First-principles data

crystal	method	energy from the start [eV]
Si: silicon with 1 C and 1 Si added, in charge state +2, structure e82db6	PBEsol	0.38
MoS2: monolayer MoS2 with 1 Mo and 2 S removed, structure 081b89	PBEsol	-0.75
Al2O3: α-Al2O3 with 1 C, 2 O and 2 H added, and 1 Al removed, in charge state −1, structure 4f4a2e	PBEsol	-2.74
SiO2: α-quartz with 1 N and 1 O added, structure a632a4	PBEsol	0.29
ZrO2: monoclinic ZrO2 with 1 N, 1 Ti and 1 H added, and 1 Zr removed, in charge state −2, structure 2e080a	r²SCAN	-3.21
HfO2: monoclinic HfO2 with 1 Cu, 1 F and 1 H added, and 1 O removed, in charge state +1, structure 0a8687	PBEsol	-1.29
SiC: 4H-SiC with 1 C, 1 N and 1 O added, and 2 Si removed, structure 24a540	PBEsol	-14.91
Cu: the Cu(100) surface with 1 Cu and 2 Si added, structure b6c639	PBEsol	-0.90
GaN: GaN with 1 C, 1 Mg and 1 H added, and 1 Ga and 1 N removed, in charge state −1, structure 4cb7c2	PBEsol	-0.63
BN: monolayer hexagonal BN with 1 C, 1 N and 1 H added, structure 55db22	PBEsol	0.25
InSe: monolayer InSe with 3 S added and 1 Se removed, structure 594dd7	r²SCAN	0.02